Calculations on the reaction Al(CH3)3(g) → Al(CH3)2* + CH3* (dissociative adsorption; Al(CH3)2 goes to the Ga atom and CH3 to the As atom) at two top atoms that surface each other across a trough (bare Ga and bare As) on clean GaAs(110) (1.35 nm² cell) with r²SCAN+rVV10 yield a d(Al–Ga) at the TS (bond formed) of 2.52 Å, a d(C–As) at the TS (bond formed) of 2.40 Å, a TS bond length of the Al–C bond that is cleaved of 3.19 Å and a lower limit of the transition-state imaginary frequency of 395 1/cm.